PBEsol on HSE06 bands+SOC predicts that delafossite AgAlO2 (R-3m, no. 166) (ε_biax = -0.5% in the (0001) plane) has a direction-averaged μ_e at room temperature of 98.82 cm²/(V s), an average electron mobility in the strained plane at room temperature of 58.43 cm²/(V s) and an electron mobility μ_e normal to the strain plane at room temperature of 179.6 cm²/(V s).
PBEsol on HSE06 bands+SOC predicts that LiGeP (P3m1, no. 156) has a direction-averaged μ_e at room temperature of 79.24 cm²/(V s), a 300 K electron mobility parallel to the basal plane of 93.67 cm²/(V s), an electron mobility along the c axis at room temperature of 50.38 cm²/(V s), a Tr(μ_h)/3 at room temperature of 21.54 cm²/(V s), a hole mobility within the (001) plane at room temperature of 5.150 cm²/(V s) and a hole mobility along the c axis at room temperature of 54.33 cm²/(V s).
PBEsol on HSE06 bands+SOC gives ordered Ga0.5Al0.5P (P-4m2, no. 115) a direction-averaged μ_e at room temperature of 239.3 cm²/(V s), a 300 K electron mobility parallel to the basal plane of 189.8 cm²/(V s), an electron mobility along the c axis at room temperature of 338.2 cm²/(V s), a Tr(μ_h)/3 at room temperature of 140.5 cm²/(V s), a hole mobility within the (001) plane at room temperature of 143.2 cm²/(V s) and a hole mobility along the c axis at room temperature of 135.2 cm²/(V s).
PBEsol on HSE06 bands+SOC predicts that TiSiC2 (P-4m2) (at 4.5 GPa) (remark: doubtful: the differences between the cells may be largely numerical noise or rounding) has a direction-averaged μ_e at room temperature of 963.1 cm²/(V s), a 300 K electron mobility parallel to the basal plane of 618.9 cm²/(V s) and an electron mobility along the c axis at room temperature of 1652 cm²/(V s).
PBEsol on HSE06 bands+SOC predicts that InAlN2 (P3m1) (-1.5% uniaxial strain along [0001]) has a direction-averaged μ_e at room temperature of 770.8 cm²/(V s), an electron mobility along the stress direction at room temperature of 663.4 cm²/(V s), a mean transverse electron mobility (⊥ to the loading axis, 300 K) of 824.5 cm²/(V s), a Tr(μ_h)/3 at room temperature of 31.39 cm²/(V s), a μ_h along the stress axis at room temperature of 0.599 cm²/(V s) and a mean transverse hole mobility μ_h (⊥ loading axis, T = 300 K) of 46.79 cm²/(V s).
PBEsol on HSE06 bands+SOC predicts that ordered Cd0.5Zn0.5S (R3m, no. 160) (remark: doubtful) has a direction-averaged μ_e at room temperature of 409.0 cm²/(V s), a 300 K electron mobility parallel to the basal plane of 396.7 cm²/(V s), an electron mobility along the c axis at room temperature of 433.6 cm²/(V s), an electron mobility along the stress direction at room temperature of 433.6 cm²/(V s), a mean transverse electron mobility (⊥ to the loading axis, 300 K) of 396.7 cm²/(V s) and a Tr(μ_h)/3 at room temperature of 34.25 cm²/(V s).
PBEsol on HSE06 bands+SOC predicts that BeS (P42/mnm) (+1% uniaxial strain along [001]) has a direction-averaged μ_e at room temperature of 387.8 cm²/(V s), an electron mobility along the stress direction at room temperature of 343.0 cm²/(V s), a mean transverse electron mobility (⊥ to the loading axis, 300 K) of 410.2 cm²/(V s), a Tr(μ_h)/3 at room temperature of 108.5 cm²/(V s), a μ_h along the stress axis at room temperature of 88.17 cm²/(V s) and a mean transverse hole mobility μ_h (⊥ loading axis, T = 300 K) of 118.7 cm²/(V s).
PBEsol on HSE06 bands+SOC gives ScAlN2 (P4/mmm) (+0.8% biaxial strain in the (001) plane) a direction-averaged μ_e at room temperature of 291.9 cm²/(V s), an average electron mobility in the strained plane at room temperature of 406.9 cm²/(V s), an electron mobility μ_e normal to the strain plane at room temperature of 61.91 cm²/(V s), a Tr(μ_h)/3 at room temperature of 177.6 cm²/(V s), an average μ_h in the strain plane at room temperature of 215.4 cm²/(V s) and a hole mobility perpendicular to the strained plane at room temperature of 101.8 cm²/(V s).
PBEsol on HSE06 bands+SOC predicts that InGaAl2P4 (Amm2, no. 38) (ε_biax = +1% in the (001) plane) has a direction-averaged μ_e at room temperature of 388.0 cm²/(V s), an average electron mobility in the strained plane at room temperature of 515.8 cm²/(V s), an electron mobility μ_e normal to the strain plane at room temperature of 132.4 cm²/(V s), a Tr(μ_h)/3 at room temperature of 165.4 cm²/(V s), an average μ_h in the strain plane at room temperature of 181.6 cm²/(V s) and a hole mobility perpendicular to the strained plane at room temperature of 133.1 cm²/(V s).
PBEsol on HSE06 bands+SOC predicts that RbScSe2 (R-3m, no. 166) has a direction-averaged μ_e at room temperature of 26.36 cm²/(V s), a 300 K electron mobility parallel to the basal plane of 29.70 cm²/(V s), an electron mobility along the c axis at room temperature of 19.67 cm²/(V s), a Tr(μ_h)/3 at room temperature of 39.06 cm²/(V s), a hole mobility within the (001) plane at room temperature of 54.41 cm²/(V s) and a hole mobility along the c axis at room temperature of 8.366 cm²/(V s).
PBEsol on HSE06 bands+SOC gives ordered Mg0.5Cd0.5S (R3m, no. 160) (ε_biax = +0.75% in the (0001) plane) a direction-averaged μ_e at room temperature of 281.0 cm²/(V s), an average electron mobility in the strained plane at room temperature of 287.9 cm²/(V s), an electron mobility μ_e normal to the strain plane at room temperature of 267.0 cm²/(V s), a Tr(μ_h)/3 at room temperature of 19.15 cm²/(V s), an average μ_h in the strain plane at room temperature of 25.64 cm²/(V s) and a hole mobility perpendicular to the strained plane at room temperature of 6.151 cm²/(V s).
PBEsol on HSE06 bands+SOC gives MgGeSe2 (P-3m1, no. 164) a direction-averaged μ_e at room temperature of 265.2 cm²/(V s), a 300 K electron mobility parallel to the basal plane of 311.6 cm²/(V s), an electron mobility along the c axis at room temperature of 172.5 cm²/(V s), a Tr(μ_h)/3 at room temperature of 23.97 cm²/(V s), a hole mobility within the (001) plane at room temperature of 18.84 cm²/(V s) and a hole mobility along the c axis at room temperature of 34.24 cm²/(V s).
Experiment gives unstrained GaN (2H, P63mc) an electron mobility of 900 cm²/(V s). Experiment gives unstrained GaN (wurtzite, P63mc) a hole mobility of 30 cm²/(V s) (300 K). PBEsol on HSE06 bands+SOC gives alpha-GaN (ε_biax = -2% in the (10-10) plane) a direction-averaged μ_e at room temperature of 1540 cm²/(V s), an average electron mobility in the strained plane at room temperature of 1454 cm²/(V s), an electron mobility μ_e normal to the strain plane at room temperature of 1713 cm²/(V s), a Tr(μ_h)/3 at room temperature of 97.57 cm²/(V s), an average μ_h in the strain plane at room temperature of 120.2 cm²/(V s) and a hole mobility perpendicular to the strained plane at room temperature of 52.37 cm²/(V s).
PBEsol on HSE06 bands+SOC predicts that InAl3Sb4 (Amm2) has a direction-averaged μ_e at room temperature of 1130 cm²/(V s) and a Tr(μ_h)/3 at room temperature of 486.9 cm²/(V s).
Experiment gives unstrained AlN (P63mc) an electron mobility of 426 cm²/(V s). Experiment gives unstrained AlN (wurtzite, P63mc) a hole mobility of 14 cm²/(V s) (300 K, intrinsic). PBEsol on HSE06 bands+SOC predicts that wurtzite AlN (P63mc) (-0.8% biaxial strain in the (11-20) plane) has a direction-averaged μ_e at room temperature of 775.0 cm²/(V s), an average electron mobility in the strained plane at room temperature of 705.2 cm²/(V s), an electron mobility μ_e normal to the strain plane at room temperature of 914.7 cm²/(V s), a Tr(μ_h)/3 at room temperature of 73.39 cm²/(V s), an average μ_h in the strain plane at room temperature of 94.14 cm²/(V s) and a hole mobility perpendicular to the strained plane at room temperature of 31.89 cm²/(V s).
PBEsol on HSE06 bands+SOC predicts that ordered MgS0.5Se0.5 (R-3m, no. 166) (ε_biax = -2% in the (0001) plane) has a direction-averaged μ_e at room temperature of 151.2 cm²/(V s), an average electron mobility in the strained plane at room temperature of 146.1 cm²/(V s), an electron mobility μ_e normal to the strain plane at room temperature of 161.6 cm²/(V s), a Tr(μ_h)/3 at room temperature of 42.10 cm²/(V s), an average μ_h in the strain plane at room temperature of 59.99 cm²/(V s) and a hole mobility perpendicular to the strained plane at room temperature of 6.312 cm²/(V s).
PBEsol on HSE06 bands+SOC predicts that AlBAs2 (R3m, no. 160) (ε_[1-100] = -3%, uniaxial) has a direction-averaged μ_e at room temperature of 655.6 cm²/(V s) and a mean transverse electron mobility (⊥ to the loading axis, 300 K) of 731.1 cm²/(V s).
PBEsol on HSE06 bands+SOC predicts that CaCd2P2 (P-3m1, no. 164) has a direction-averaged μ_e at room temperature of 780.3 cm²/(V s), a 300 K electron mobility parallel to the basal plane of 861.5 cm²/(V s), an electron mobility along the c axis at room temperature of 618.0 cm²/(V s), a Tr(μ_h)/3 at room temperature of 99.53 cm²/(V s), a hole mobility within the (001) plane at room temperature of 103.8 cm²/(V s) and a hole mobility along the c axis at room temperature of 91.00 cm²/(V s).
PBEsol on HSE06 bands+SOC predicts that Mg2CdZnO4 (P4mm) (-3% biaxial strain in the (001) plane) has a direction-averaged μ_e at room temperature of 119.5 cm²/(V s), an average electron mobility in the strained plane at room temperature of 139.2 cm²/(V s) and an electron mobility μ_e normal to the strain plane at room temperature of 80.28 cm²/(V s).
PBEsol on HSE06 bands+SOC predicts that ZrSiC2 (P3m1, no. 156) (ε_biax = +1.2% in the (0001) plane) has a direction-averaged μ_e at room temperature of 603.1 cm²/(V s), an average electron mobility in the strained plane at room temperature of 898.1 cm²/(V s), an electron mobility μ_e normal to the strain plane at room temperature of 13.12 cm²/(V s), a Tr(μ_h)/3 at room temperature of 383.6 cm²/(V s) and an average μ_h in the strain plane at room temperature of 536.4 cm²/(V s).
PBEsol on HSE06 bands+SOC predicts that HfOsIrAl (F-43m) has a direction-averaged μ_e at room temperature of 164.2 cm²/(V s) and a Tr(μ_h)/3 at room temperature of 1519 cm²/(V s).
PBEsol on HSE06 bands+SOC predicts that CuPt-ordered Ga0.5Al0.5As (remark: doubtful) has a direction-averaged μ_e at room temperature of 3872 cm²/(V s), a 300 K electron mobility parallel to the basal plane of 4315 cm²/(V s), an electron mobility along the c axis at room temperature of 2986 cm²/(V s), an average electron mobility in the strained plane at room temperature of 4315 cm²/(V s), an electron mobility μ_e normal to the strain plane at room temperature of 2986 cm²/(V s) and a Tr(μ_h)/3 at room temperature of 248.1 cm²/(V s).
PBEsol on HSE06 bands+SOC gives ordered Ge0.5Sn0.5S2 (I-4, no. 82) a direction-averaged μ_e at room temperature of 78.56 cm²/(V s), a 300 K electron mobility parallel to the basal plane of 83.75 cm²/(V s), an electron mobility along the c axis at room temperature of 68.19 cm²/(V s), a Tr(μ_h)/3 at room temperature of 17.01 cm²/(V s), a hole mobility within the (001) plane at room temperature of 14.60 cm²/(V s) and a hole mobility along the c axis at room temperature of 21.84 cm²/(V s).
PBEsol on HSE06 bands+SOC predicts that BaHfN2 (P4/nmm, no. 129) has a direction-averaged μ_e at room temperature of 76.69 cm²/(V s), a 300 K electron mobility parallel to the basal plane of 115.0 cm²/(V s), an electron mobility along the c axis at room temperature of 0.131 cm²/(V s), a Tr(μ_h)/3 at room temperature of 45.48 cm²/(V s), a hole mobility within the (001) plane at room temperature of 60.85 cm²/(V s) and a hole mobility along the c axis at room temperature of 14.74 cm²/(V s).